First-principles data

With harmonic transition-state theory on rev-vdW-DF2, we obtain for the reaction Ru(chd)(CO)3* → Ru(cyclo[CH2CHCHCHCHCH])(CO)3* + H* on Ru(10-15) precovered with 5.9 NH per nm² (1.69 nm² cell, chd: 1,3-cyclohexadiene) (remark: this method missed its lab check on clean surfaces' barriers; the layer rearranges into a higher form than its reference, and a lower one may exist; the search may have missed a lower arrangement of the layer; DFT didn't follow the whole path; may be too fast, as any rise to the separated fragments isn't counted) a log10 of the reactive sticking coefficient at 300 °C, neglecting site blocking by the layer of 0.0.
Calculations on the reaction Mo(PhEt)2* → Mo(cyclo[C(CHCH3)CHCHCHCHCH])(PhEt)* + H* on Mo(321) precovered with 5.4 CO per nm² (1.67 nm² cell, PhEt: ethylbenzene) with harmonic transition-state theory on RPBE//rev-vdW-DF2 (remark: the barrier may be too low, as DFT didn't follow the whole path; may be too fast, as any rise to the separated fragments isn't counted) yield a log10 of the reactive sticking coefficient at 300 °C, neglecting site blocking by the layer of -6.6.